Simulation summary

compound & symmetry & case & method & remark & lowest stable defect charge state [e] \\
\hline
ordered Hf₀.₅Zr₀.₅O₂ & P1̄ & Er atom occupying a Zr lattice site, alloy with an ordered atomic arrangement & HSE & a further charge may be stable; not checked against measurements & -1 \\
2H-MoTe₂ & P6₃/mmc & Mg atom occupying a Mo lattice site & r2SCAN+rVV10 with HSE06 band edges & - & -2 \\